{"formula": "Ga₄Te₃Se", "sg": "P3m1", "case": "neutral gallium vacancy (VGa) (site 2 of 4), supercell size: 32 atoms", "xc": "DFT-LDA", "remark": "doubtful", "total magnetic moment per cell [μ_B]": 0.331, "highest spin moment of any atom [μ_B]": 0.034}
{"formula": "beta-GaS", "sg": "P6₃/mmc", "case": "neutral gallium vacancy (VGa), +1% biaxial strain in the (0001) plane, 32-atom supercell", "xc": "PBE+D3(BJ)", "remark": "doubtful: the moment doesn't fit the electron count, so bands are partly filled on this k-mesh", "total magnetic moment per cell [μ_B]": 0.563, "highest spin moment of any atom [μ_B]": 0.052}
{"formula": "Sn₂GeSiO₈", "sg": "Cmm2", "case": "tin-site bismuth (BiSn) (site 2 of 2), 1/4 substitution", "xc": "PBE+D3(BJ)", "remark": "doubtful", "total magnetic moment per cell [μ_B]": 0.250, "highest spin moment of any atom [μ_B]": 0.032}
{"formula": "Na₄BaS₂I₂", "sg": "P4/mmm", "case": "iodine-site tellurium (TeI) (4-fold site), 12.5% Te doping", "xc": "DFT (PBEsol)", "total magnetic moment per cell [μ_B]": 0.986, "highest spin moment of any atom [μ_B]": 0.163}
{"formula": "delafossite CuAlO2", "sg": "R-3m", "case": "neutral Cu-on-Al antisite, under +0.8% of biaxial strain in the (0001) plane, 28-atom cell", "xc": "r2SCAN meta-GGA", "total magnetic moment per cell [μ_B]": 2, "highest spin moment of any atom [μ_B]": 0.818}
{"formula": "CaMg₅Te₆", "sg": "Cm", "case": "magnesium-site gallium (GaMg) (site 5 of 5), 10% Ga doping", "xc": "DFT-LDA", "remark": "doubtful", "total magnetic moment per cell [μ_B]": 0.317, "highest spin moment of any atom [μ_B]": 0.073}
{"formula": "O3-type NaCrS₂", "sg": "R3̄m", "case": "chromium-site nickel (NiCr), 1/7 substitution", "xc": "DFT (PBEsol)", "total magnetic moment per cell [μ_B]": 17, "highest spin moment of any atom [μ_B]": 2.647}
{"formula": "PbBr₂", "sg": "P6₃mc", "case": "neutral bromine antisite on the lead site (BrPb), supercell size: 24 atoms", "xc": "rev-vdW-DF2", "total magnetic moment per cell [μ_B]": 3.002, "highest spin moment of any atom [μ_B]": 0.929}